single Ru adatom on monolayer WSe2 | transition-state theory on r2SCAN+rVV10 (remark: this method missed its lab check on barriers) | rate per path of hopping in the easiest direction (25 °C): 0.0046 s⁻¹ | rate per path of hopping in the easiest direction (100 °C): 6.1 s⁻¹ | rate per path of hopping in the easiest direction (250 °C): 22000 s⁻¹ | rate per path of hopping in the easiest direction (400 °C): 2e+06 s⁻¹